Computed values

| formula | theory | Mo-F bond length to the leaving ligand in the reactant [Å] | total Wiberg-Mayer bond order to the leaving ligand | relaxed bond stiffness (inverse compliance) of the bond being cleaved [N/m] | QTAIM charge of the leaving ligand in the reactant [e] | unrelaxed electronic dissociation energy [kJ mol⁻¹] |
|---|---|---|---|---|---|---|
| gas-phase reaction MoF4(OH) → MoF3(OH) + F | PBE0-D3(BJ) | 1.883 | 0.69 | 387 | -0.65 | 471 |